We ran DFT-r2SCAN on oxygen vacancy near the Al2SiO5/GaN(0001) interface (3.3 Å from interface 2 into the amorphous Al2SiO5, N-polar (000-1) GaN/Al2SiO5 interface, site with 1 Al + 1 Si neighbours) (remark: one site in one model; a nearby site is lower; a lower state of another sort isn't counted; includes a wider rearrangement of the stack; a lower structure may be missing; the same calculation in HSE06 missed its lab check) and found that its U_eff (q = +1) is -1.45 eV.
When O interstitial close to the SiO2/Si(001) interface, 1.5% biaxially compressed (0.1 Å into Si from interface 1, 2 Si bonds at q = 0, 2 Si bonds at q = -2) is calculated with HISS (remark: one site in one model; one charge is only metastable; its rebonding leaves an atom further out short of a bond; the same calculation in HSE06 missed its lab check), the E(0/-1) − E_V, with E_V of Si is 4.06 eV and the E(-1/-2) − E_V, with E_V of Si is 1.32 eV.
When the dissociation of adsorbed Ta(CH3)3Cl2 into adsorbed Ta(CH3)2Cl2 and CH3 on Si-terminated TaSi2(10-12) with 13.8 preadsorbed H atoms per nm² (surface cell area 1.53 nm²) is calculated with RPBE//rev-vdW-DF2 (remark: the surface itself rearranges; it binds differently on the clean surface), the change in transition-state energy from the clean surface, with both energies relative to the gas is 0.54 eV.
When an O atom (in C5H7NiO2; bonded to C and Ni; one of 2 alike) of the adsorbed product of the step Si-H* + Ni(acac)2 → Si-Ni(acac)* + Hacac on (2×1)-reconstructed Si(100) surface with each dimer atom capped by one H (adsorbate coverage of 0.85 per nm²) is calculated with r²SCAN ΔSCF on r²SCAN+rVV10 geometries (remark: its lab check passed, but had no case like this; the product may have lower forms), the O 1s core ionization energy (relative to the vacuum level of the surface with no adsorbate, calibrated using one experimental peak) is 535.80 eV.